With DFT (r2SCAN), we obtain for an additional F atom in a-Ru$_{70}$Ta$_{30}$ (in one cell, at the most stable site, with nearby atoms Ta 2.08, Ta 2.10, Ru 2.33, Ru 2.35 Å away) (remark: a learned potential made the glass) a F Bader charge of -0.80 e, an approximate partial atomic volume of fluorine of 7.9 Å3 and a maximum host-atom displacement d$_{max}$ (found for tantalum) of 0.93 angstrom.
With hybrid DFT (HSE06), we obtain for F on O's site next to F on O's site in rutile TiO2 (P42/mnm) (charge 0, spin 1, about C2 symmetry, nucleus: Ti with 6 O at 1.87 to 2.03 Å, 2.87 Å from the atom with the most spin, mean of 2 alike) (remark: hardly checked against measurements for such a metal; the orbital term is left out, and may be large) a ⁴⁷Ti anisotropic hyperfine coupling b (A∥ = a + 2b) of -0.51 MHz.
Calculations on Si-site Sb near the boundary between SiO$_{2}$ and polar-face 4H-SiC (within the 4H-SiC layer, 1.3 Å from its C-polar (000-1) face adjoining SiO$_{2}$ at interface 2, site bonded to 4 C) with hybrid DFT (HSE06) (remark: one site in one model; includes a wider rearrangement of the stack; not converged with the cell's size; this method missed its lab check) yield a spacing of the (q/q−1) and (q+1/q) charge transition levels, U_eff = ε(q/q−1) − ε(q+1/q), at q = 0 of -2.87 eV.
Calculations on an iridium atom occupying a silicon lattice site in WSi$_{2}$ (I4/mmm, No. 139) with DFT (r2SCAN) (remark: not checked against measurements; may not be converged with the cell's size) yield a solution energy of Ir relative to bulk Ir and bulk Si of 2.75 eV.
Calculations on a C atom (bonded to 3 H and N; C-N 1.49 Å; one of 2 alike) of intact adsorbed Hf(NMe2)4 on dimerized (100) surface of Si$_{0.5}$Ge$_{0.5}$ with (2×1) periodicity and one chlorine atom adsorbed on each dimer atom (surface coverage 0.82 nm⁻²) with r2SCAN ΔSCF on r2SCAN+rVV10 geometries (remark: not checked against measurements; one random arrangement of the alloy; at best metastable, as a reacted form is lower) yield a C 1s core-level shift (CLS) vs. C bonded to 3 H and N in gas-phase TDMAH, averaged over 8 such atoms of 0.16 eV, an initial-state component of the C 1s core-level shift (CLS) with respect to C bonded to 3 H and N in the free Hf(NMe2)4 molecule, averaged over the 8 such atoms of 1.91 eV and a final-state part of the C 1s binding-energy shift vs. the mean of 8 C atoms bonded to 3 H and N in gas-phase Hf(NMe2)4 of -1.75 eV.
Calculations on CF$_{2}$ on unpassivated Si(111) (2×2) with adatoms and rest atoms (coverage 0.65 per nm², reacted: split into CF (on Si) and F (on Si), 1 C-F bond opened) with rev-vdW-DF2//r2SCAN+rVV10 (remark: the same calculation in r2SCAN+rVV10 missed its lab check; other products may be lower) yield a reaction energy for chemisorption from the gas, with reaction at the surface (negative = exothermic) of -3.73 eV.
With ωB97M-V/SMD//B3LYP-D4, we obtain for aqueous Ge–O bond hydrolysis in the SiGe oxide cluster model Ge(OH)$_{3}$-OSiH$_{3}$ (+6 explicit H2O, pure H2O, associative) (remark: this method missed its lab check) a gas-phase electronic contribution to the activation free energy at 25 °C of -53.3 kJ mol⁻¹, a ΔΔG‡_solv (continuum model, 25 °C) of 28.9 kJ mol⁻¹, a zero-point vibrational energy (ZPVE) contribution to the Gibbs energy of activation at 25 °C of 7.5 kJ mol⁻¹, a thermal enthalpy contribution to the Gibbs free energy of activation at 25 °C of -7.5 kJ mol⁻¹ and an activation entropy term −TΔS‡ at 25 °C of 68.4 kJ mol⁻¹.
With rev-vdW-DF2, we obtain for MeCp-precovered Ir(211) (1.6 ligands/nm²) with adsorbed O$_{2}$ (simulation cell of 1.82 nm² in the surface plane) (remark: this method missed its lab check on clean surfaces; an adsorbed state may be short-lived) an energy of adsorption (negative = exothermic) of -2.66 eV.
Calculations on an In atom (bonded to 6 O; 2.45 Å from the defect) at interstitial H (charge +1; as a hydroxyl; nearest metals Zn at 2.4 Å, Ga at 2.4 Å, In at 2.4 Å, Zn at 2.6 Å and In at 2.7 Å) in amorphous In-Ga-Zn oxide (In:Ga:Zn = 2:1:3) with HSE06 on r2SCAN geometries (remark: such values missed their lab check, which had only other elements; a learned potential made the glass; includes a lasting rearrangement of the glass) yield a ¹¹⁵In nuclear quadrupole coupling constant (C_Q) of -193 MHz.
With harmonic transition-state theory on r2SCAN+rVV10//rev-vdW-DF2, we obtain for Ni(iPr-amd)2* → Ni(CH$_{3}$CH(CH$_{3}$)NC(CH$_{3}$)NC(CH$_{3}$)CH$_{3}$)(iPr-amd)* + H* on the mixed Al/Ni-terminated NiAl(110) surface bearing 1.8 CH$_{3}$CH(CH$_{2}$)CH$_{3}$ per nm² (1.64 nm² cell, iPr-amd: N,N'-diisopropylacetamidinate) (remark: the same calculation in rev-vdW-DF2 missed its lab check on clean surfaces' barriers; any barrier to entering the layer is left out; may be too fast, as any rise to the separated fragments isn't counted) a log10 γ (reaction probability per gas-phase collision with the surface, no blocking by the layer, 300 °C) of -3.7.
With DFT (r2SCAN), we obtain for diffusion of the pair of substitutional Ti and a vacancy on Ru sites along the Σ3 (112)[1-10] symmetric tilt grain boundary in CsCl-type RuAl (remark: not checked against measurements; the defect's lowest form includes an antisite, and might come apart) a barrier height for diffusive migration along [1-10] of 2.96 eV and a barrier height for diffusive migration along [11-1] of 3.86 eV.
With DFT (r2SCAN), we obtain for an O atom (bonded to 2 In and 2 Ga at 1.88 to 2.61 Å) in a-In-Ga-O (cation ratio In:Ga = 1:2) (quenched structure 7, no defects) (remark: such values missed their lab check; a learned potential made the glass) a NQCC C_Q for ¹⁷O of 3.93 MHz and a η$_{Q}$ of 0.47.
Calculations on an N atom (bonded to 3 Ga at 1.86 to 2.02 Å and 1 Al at 1.91 Å; 3.2 Å from the defect's centre; 1.7 Å into the Al0.25Ga0.75N from the interface at the N face (000-1) of GaN) at an N vacancy (charge +3; 1.6 Å into the Al0.25Ga0.75N from the interface at the N face (000-1) of GaN) in a stack of pseudomorphic Al0.25Ga0.75N on GaN(0001) with HSE06 ΔSCF (remark: atoms' shifts narrowly missed their lab check; one small model of the interface; the alloy is an ordered stand-in; includes this model's interface dipole) yield a ΔBE(N 1s) vs. the interior average of defect-free GaN of 1.20 eV.
With DFT (r2SCAN), we obtain for the Cu-for-Si substitution at the coincidence interface of Ta-terminated TaN(0001) (WC structure type) on Pnma NiSi(010) (most favorable segregation site, 1 solute per 1.42 nm², supercell with 5:19 surface cells, rotation angle 7.4°, in-plane strains in TaN of 3.5% and -3%) (remark: an idealized interface, with no sites tried inside the TaN) a nearest Ni neighbour distance from the Cu solute of 2.44 angstrom, a nearest Si neighbour distance from the Cu solute of 2.50 angstrom, a nearest Ta neighbour distance from the Cu solute of 2.58 angstrom, a Cu solute charge from Bader analysis of -0.20 e and a copper solute atomic volume from Voronoi analysis of 13.4 Å3.
With DFT (r2SCAN), we obtain for a defect pair of hydrogen at an interstitial site and an aluminum atom occupying a scandium lattice site in cubic Sc$_{2}$O$_{3}$ (net charge +1, on the scandium lattice site with 6 Sc–O bonds of 2.12 Å) (remark: such values missed their lab check, which had only other elements) an initial-state Sc 2p BE shift vs. pristine bulk (one atom, 2.7 Å from defect center) of 0.31 eV, an initial-state Sc 2p BE shift vs. pristine bulk (one atom, 2.8 Å from defect center) of 0.24 eV, an initial-state Sc 2p BE shift vs. pristine bulk (one atom, 3.0 Å from defect center) of 0.28 eV, a scandium 2p initial-state core-level shift (CLS) in binding energy with respect to the pristine crystal, for the one atom with the lower value among 2 inequivalent types 3.1 Å from the center of the defect of 0.28 eV, an initial-state chemical shift of the scandium 2p binding energy, referenced to the perfect lattice, for the atom with the higher value of 2 distinct kinds lying 3.1 Å from the centre of the defect of 0.51 eV and an initial-state Sc 2p BE shift vs. pristine bulk (one atom, 3.9 Å from defect center) of 0.28 eV.
With r2SCAN + T-matrix and Boltzmann transport, we obtain for a carbon atom occupying a nitrogen lattice site in beta-Si$_{3}$N$_{4}$ (C at the 2c N site on the threefold axis, relaxed off-centre, charge +1, free-carrier scattering excluded, isotropic average) (remark: this method missed its lab check on dopants that give free carriers; the defect's scattering is probably a little low; this method makes the pure crystal's conductivity far too high; a defect's relative effect may be much too large) a threshold defect concentration (10% decrease in lattice thermal conductivity κ$_{lat}$, 300 K) of 1.9e+19 per cm³ and a threshold defect concentration (50% decrease in lattice thermal conductivity κ$_{lat}$, 300 K) of 3.3e+20 per cm³.